Calculated properties

ZnCuHf4 (P4/mmm, no. 123), Ni substituting for Cu, 1-in-4 replacement | r²SCAN | density of states within about 0.4 eV of the Fermi energy 0.596 states/eV per atom
Heusler InAg2Ho | PBEsol | density of states within about 0.4 eV of the Fermi energy 1.609 states/eV per atom | spin polarization around the Fermi energy -72.87 % | maximum local spin moment 3.574 μB
CoTiSi (P-62m, no. 189), Cd substituting for Ti, 1-in-9 replacement | r²SCAN (remark: doubtful: the average over energy may be far from the value at the Fermi level itself, and can even change the other way) | density of states within about 0.4 eV of the Fermi energy 0.645 states/eV per atom
PtCo7 (Fm-3m, no. 225), Cu substituting for Pt, 1-in-4 replacement | r²SCAN | density of states within about 0.4 eV of the Fermi energy 0.861 states/eV per atom | spin polarization around the Fermi energy -70.95 % | total magnetic moment per cell 53.86 μB | maximum local spin moment 1.980 μB
Ni (nickel), substitutional Mg dopant, 1-in-27 replacement | HSE06 | density of states within about 0.4 eV of the Fermi energy 0.248 states/eV per atom | spin polarization around the Fermi energy -34.79 % | total magnetic moment per cell 22.13 μB | maximum local spin moment 0.992 μB
In2AuCa (Cmcm, no. 63) | HSE06 | density of states within about 0.4 eV of the Fermi energy 0.265 states/eV per atom
LuCuCoP2 (F222) | PBEsol | density of states within about 0.4 eV of the Fermi energy 0.343 states/eV per atom
Ir7Co (Fm-3m) | LDA | density of states within about 0.4 eV of the Fermi energy 1.215 states/eV per atom | maximum local spin moment 0.005 μB
WNbTiN3 (P-6, no. 174), neutral W-on-Ti antisite, 36 atoms per supercell | r²SCAN | density of states within about 0.4 eV of the Fermi energy 0.138 states/eV per atom
Al2CuNiRu2 (P4mm, no. 99) | mBEEF | density of states within about 0.4 eV of the Fermi energy 0.856 states/eV per atom
Al3CuY2 (P3m1, no. 156) | HSE06 | density of states within about 0.4 eV of the Fermi energy 0.343 states/eV per atom
BiGd2O2 (I4/mmm, no. 139) | PBEsol | density of states within about 0.4 eV of the Fermi energy 0.148 states/eV per atom | spin polarization around the Fermi energy -15.50 % | maximum local spin moment 6.827 μB
W3Nb (P42/mmc, no. 131), Ti substituting for Nb, 1-in-8 replacement | r²SCAN | density of states within about 0.4 eV of the Fermi energy 0.652 states/eV per atom
Nb5Ta3P8 (Cm, no. 8) | r²SCAN | density of states within about 0.4 eV of the Fermi energy 0.193 states/eV per atom
Fe6MnGe (P-6m2, no. 187) | HSE06 | density of states within about 0.4 eV of the Fermi energy 0.390 states/eV per atom | spin polarization around the Fermi energy -48.09 % | maximum local spin moment 4.005 μB
Cu4Pd4Pt (I4/mmm, no. 139), neutral Pt-on-Cu antisite, 27 atoms per supercell | r²SCAN | density of states within about 0.4 eV of the Fermi energy 0.882 states/eV per atom
AlTa2Zr3C2 (P3m1, no. 156), neutral vacant Zr site (site 2 of 3), 32 atoms per supercell | TM | density of states within about 0.4 eV of the Fermi energy 0.714 states/eV per atom
Ni4PtFe3 (R-3m, no. 166) | HSE06 (remark: doubtful: the cells may be in different spin or electronic states, so their differences needn't come from the stated change) | density of states within about 0.4 eV of the Fermi energy 0.353 states/eV per atom | spin polarization around the Fermi energy -52.29 % | maximum local spin moment 3.297 μB
CrMnYSi2 (I-4m2, no. 119) | r²SCAN | density of states within about 0.4 eV of the Fermi energy 0.428 states/eV per atom | spin polarization around the Fermi energy 6.49 % | maximum local spin moment 3.480 μB
In3Au4Sb (I4/mmm, no. 139), neutral Au-on-Sb antisite, 32 atoms per supercell | r²SCAN (remark: doubtful) | density of states within about 0.4 eV of the Fermi energy 0.357 states/eV per atom
RuWHfC (P-6m2, no. 187), neutral vacant C site, 32 atoms per supercell | r²SCAN+SOC | density of states within about 0.4 eV of the Fermi energy 0.559 states/eV per atom
V2TiZrSi8 (P1, no. 1) | HSE06 | density of states within about 0.4 eV of the Fermi energy 0.338 states/eV per atom
rock-salt tantalum carbide (Fm-3m, no. 225), As substituting for Ta, 1-in-27 replacement | PBEsol | density of states within about 0.4 eV of the Fermi energy 0.290 states/eV per atom
Ti5ZnAl2 (C2/m), Sn substituting for Al, 1 in 8 | vdW-DF2 | density of states within about 0.4 eV of the Fermi energy 1.036 states/eV per atom